- a-In–Ga–Zn–O with cation ratio In:Ga:Zn = 5:1:6, 6 Ga atoms, no defects, quench #3: LAK on r2SCAN geometries (remark: such values missed their lab check; a learned potential made the glass) mean absolute ⁷¹Ga quadrupolar coupling constant C_Q over all sites 17.7 MHz, ⟨abs(C_Q)⟩ of ⁷¹Ga over the 5 sites with 4 Ga–O bonds each 18.7 MHz
- amorphous InGaZnO4 (cooled at 3 K/ps), 24 Ga atoms, defect-free, quenched sample 1: r2SCAN with semicore states (remark: such values missed their lab check; a learned potential made the glass) mean absolute ⁷¹Ga quadrupolar coupling constant C_Q over all sites 17.8 MHz, ⟨abs(C_Q)⟩ of ⁷¹Ga over the 15 sites with 4 Ga–O bonds each 20.5 MHz, ⟨abs(C_Q)⟩ of ⁷¹Ga over the 9 sites with 5 Ga–O bonds each 13.3 MHz
- amorphous In-Ga-Zn oxide (In:Ga:Zn = 3:1:1), 14 Ga atoms, defect-free, quenched sample 3: r2SCAN meta-GGA (remark: such values missed their lab check; a learned potential made the glass) mean absolute ⁷¹Ga quadrupolar coupling constant C_Q over all sites 16.8 MHz, ⟨abs(C_Q)⟩ of ⁷¹Ga over the 12 sites with 4 Ga–O bonds each 17.3 MHz
- a-In–Ga–Zn–O with cation ratio In:Ga:Zn = 1:3:2, 36 Ga atoms, no defects, quench #3: HSE06 on r2SCAN geometries (remark: such values missed their lab check; a learned potential made the glass) mean absolute ⁷¹Ga quadrupolar coupling constant C_Q over all sites 18.7 MHz, ⟨abs(C_Q)⟩ of ⁷¹Ga over the 22 sites with 4 Ga–O bonds each 19.5 MHz, ⟨abs(C_Q)⟩ of ⁷¹Ga over the 14 sites with 5 Ga–O bonds each 17.3 MHz
- amorphous Ga2O3, defect-free: r2SCAN with semicore states (remark: such values missed their lab check; a learned potential made the glass) mean size of the quadrupole coupling C_Q of ⁷¹Ga (highest of 4 quenched samples) 18.8 MHz, scatter (1σ) of the mean size of the quadrupole coupling C_Q of ⁷¹Ga (over 4 quenched samples) 0.7 MHz
- a-In–Ga–Zn–O with cation ratio In:Ga:Zn = 1:2:1, 36 Ga atoms, no defects, quench #3: LAK on r2SCAN geometries (remark: such values missed their lab check; a learned potential made the glass) mean absolute ⁷¹Ga quadrupolar coupling constant C_Q over all sites 17.4 MHz, ⟨abs(C_Q)⟩ of ⁷¹Ga over the 24 sites with 4 Ga–O bonds each 17.3 MHz, ⟨abs(C_Q)⟩ of ⁷¹Ga over the 11 sites with 5 Ga–O bonds each 17.7 MHz
- a-In–Ga–Zn–O with cation ratio In:Ga:Zn = 1:1:4, 12 Ga atoms, no defects, quench #4: HSE06 on r2SCAN geometries (remark: such values missed their lab check; a learned potential made the glass) mean absolute ⁷¹Ga quadrupolar coupling constant C_Q over all sites 16.3 MHz
- a-In–Ga–Zn–O with cation ratio In:Ga:Zn = 4:1:1, 12 Ga atoms, no defects, quench #2: LAK on r2SCAN geometries (remark: such values missed their lab check; a learned potential made the glass) mean absolute ⁷¹Ga quadrupolar coupling constant C_Q over all sites 16.2 MHz, ⟨abs(C_Q)⟩ of ⁷¹Ga over the 7 sites with 4 Ga–O bonds each 17.2 MHz, ⟨abs(C_Q)⟩ of ⁷¹Ga over the 5 sites with 5 Ga–O bonds each 14.8 MHz